DFT results

| formula | space group | case | method | remark | result |
|---|---|---|---|---|---|
| HfRu₂Ge | Fm3̄m | (110) face, 6.6 Å slab | r2SCAN+SOC | doubtful: it includes the strain energy of another functional's geometry | surface energy per unit area 2.26 J m⁻² |
| FePt2Ni5 | Cmmm | - | rev-vdW-DF2 | - | D(E) averaged from about 0.4 eV below to about 0.4 eV above E_F 1.309 states/eV per atom; spin polarisation in the vicinity of the Fermi level -35.79 %; largest local magnetic moment (spin contribution) 2.828 μB |
| half-Heusler VCoGe | - | neutral antisite vanadium on the Co sublattice, pure-element reservoirs, 24-atom supercell | OFR2 | doubtful: it includes the strain energy of another functional's geometry | E_form 3.63 eV |
| Mg₂FeO₄ | Fddd | - | LDA | - | D(E) averaged from about 0.4 eV below to about 0.4 eV above E_F 0.397 states/eV per atom; spin polarisation in the vicinity of the Fermi level 99.97 %; largest local magnetic moment (spin contribution) 3.346 μB |
| SrIr2O6 | P-31m | - | r2SCAN-L | - | net magnetic moment μ 0.23 μB per atom |
| ordered Rb₀.₅Li₀.₅Br | Immm | (100) face, 6.4 Å slab | HISS | - | electron affinity (EA) 1.70 eV |
| LiCNS | Pnma | Se_{S} center, substituted fraction x = 1/16 | PBEsol | doubtful: the cell isn't fully relaxed | substitutional energy 0.61 eV |
| Ca₄La₂As₃O₂ | I4/mmm | - | PBEsol | - | D(E) averaged from about 0.4 eV below to about 0.4 eV above E_F 0.262 states/eV per atom; modulus of rigidity (Hill average) 40.68 GPa; polycrystalline Young's modulus (Hill) 102.1 GPa; elastic stiffness coefficient c11 118.0 GPa; elastic stiffness coefficient c12 60.13 GPa; elastic stiffness coefficient c13 31.63 GPa |
| Ir₂CuO₆ | P4₂/mnm | S_{O} center (site 1 of 2), substituted fraction x = 1/24 | HSE06 | doubtful: the cells may differ in a second way, such as a distortion that only some of them made, so their differences needn't come from the stated change | substitutional energy 1.32 eV |
| Ba2Au4ZnGe3 | P-4m2 | - | PET-OMat-S (machine-learned potential) | - | incompressibility 61 GPa |
| Zr₃GeO₈ | I4̄2m | Rh_{Zr} center (8-fold site), substituted fraction x = 1/6 | HSE06 | - | theoretical largest gap near E_F 1.661 eV; theoretical HOMO-LUMO gap 1.569 eV; cell spin magnetic moment 1 μB; largest local magnetic moment (spin contribution) 0.699 μB |
| Cu7Al6 | R-3m | (10-11) surface, 4.1 Å film | HSE06 | - | WF 4.35 eV |
| pentacopper silicide | P6̄2m | V_{Cu} (q = 0) center (next to 9 Cu and 3 Si), 36-atom supercell | PBEsol | - | D(E) averaged from about 0.4 eV below to about 0.4 eV above E_F 0.334 states/eV per atom |
| VCo8 | I4/mmm | (110) surface, 10.4 Å film | r2SCAN | doubtful | net magnetic moment μ 1.35 μB per atom |
| Ag₂HgSiSe₃Te | Cm | - | HSE06 | - | formation energy -0.32 eV per atom |
| BaPd2Ga | Pmmn | (010) surface, 13.9 Å film | r2SCAN+SOC | - | WF 3.39 eV |
| Ta₅W₄Cu | P4/mmm | - | PET-OMAD-S (machine-learned potential) | - | incompressibility 218 GPa |
| Ru2IrRhCo5Pt | Cm | - | r2SCAN | doubtful: it includes the strain energy of another functional's geometry | alloy formation enthalpy from the C2/m parent compounds Ru₂Ir₂Co₅Pt and Ru₂Rh₂Co₅Pt 0.474 meV/atom |
| PdNi₂ | Immm | (100) face, 5.2 Å slab | MACE-MPA-0 (machine-learned potential) | - | surface energy per unit area 1.96 J m⁻² |
| Sc₂CoAl₄Ge₂ | I4/mmm | - | PET-OMat-S (machine-learned potential) | - | volume per atom 17.1 Å³ per atom |
| Ag₂SiTe₃ | Imm2 | - | PBEsol | - | modulus of rigidity (Hill average) 15.26 GPa; polycrystalline Young's modulus (Hill) 41.57 GPa; polycrystalline Poisson's ratio ν (Hill average) 0.362; v_L (polycrystal) 3.462 km s⁻¹; S-wave velocity of the polycrystalline material 1.610 km s⁻¹; Debye characteristic temperature from elastic data 174.8 K |
| ordered GeSe₀.₇₅Te₀.₂₅ | P2₁/m | - | HSE06 | - | theoretical energy gap 1.14 eV |
| CaNiSb₂ | P4/nmm | Sb_{Ni} (q = 0) center, pure-element reservoirs, 32-atom supercell | PBEsol | - | E_form 1.68 eV |
| RhPt₃Sb₈ | R3̄ | (0001) face, 7.4 Å slab | PET-OMat-S (machine-learned potential) | - | surface energy per unit area 0.85 J m⁻² |